Computed values

1. lead oxalate (PbC2O4) in P-1, two-dimensional structure, 2 layers: rev-vdW-DF2 mean NN distance 1.426 Å, geometric thickness (center to center of the outermost atoms) 8.407 Å, mean interlayer spacing ⟨d⟩ 4.778 Å
2. Co2ZrSi2(100) surface in I4/mmm, 7.4 Å film: r²SCAN work function 4.5 eV
3. K5AuSb2 in R-3m: BLYP calculated bandgap 0.9 eV
4. SnGeO4 in Pmn2_1: GGA-PBE ΔH_f -1.6 eV atom⁻¹
5. alpha-Bi2SeO5 in Aem2, Ge at the Bi position (Ge_Bi) (3-fold site), 1 in 8: HSE06@PBE calculated HOMO-LUMO energy gap ΔE_HL 1.610 eV, M_tot per cell 1 μB, largest atomic spin magnetic moment 0.218 μB
6. BiSbSTe2, neutral antisite Sb on the Te sublattice (Sb_Te) (next to 1 Bi and 2 Sb) in a sheet, 20-atom cell: SCAN work function 5.3 eV
7. 4H-lead iodide, two-dimensional structure, 1 layer: r2SCAN+rVV10 valence band maximum below the vacuum level 6.6 eV
8. Sr3HfTi2O9 in P-3m1: GGA-PBE volumetric mass density 5.861 g/cm³, mean NN distance 2.139 Å, a-axis lattice constant 5.662 Å, unit-cell edge length c 6.951 Å, average distance from Sr to its 12 nearest neighbors 2.834 Å
9. double perovskite Ba2CuWO6: vdW-DF-cx (remark: doubtful: it relaxed to a cell whose proportions differ from the given one's by over 8%) magnetic moment per atom 0.0 μB/atom
10. PbTiSb2 in R3m, neutral antisite Ti on the Pb sublattice (Ti_Pb), 28-atom cell: GGA-PBE average displacement of first-nearest-neighbor atoms away from the defect site -0.387 Å, maximum change in position of a host atom 0.407 Å
11. TiTaSi4 in F222: WC DOS within ~0.2 eV of E_F 0.263 states/eV per atom
12. Sc2ZnO4 in R3m, Ca at the Sc position (Ca_Sc) (6-fold site), 1 in 8: GGA-PBEsol a-axis lattice constant 3.389 Å, unit-cell edge length c 25.96 Å, avg. dopant–NN distance (6 neighbors) 2.335 Å, relative change in volume per atom 1.728 %
13. Mg3CuAg4 in C222: GGA-PBEsol cell volume per atom 17 Å³ per atom
14. Ge3Si in Imm2: GGA-PBEsol cell volume per atom 22 Å³ per atom
15. YGaIn4N6 in P-3m1: LDA (remark: doubtful) hole effective mass (harmonic mean over directions) 1.333 mₑ
16. GaAlBiAs in I2_12_12_1: GGA-PBE (remark: doubtful: it includes the strain energy of another functional's geometry) ΔH_f -0.2 eV atom⁻¹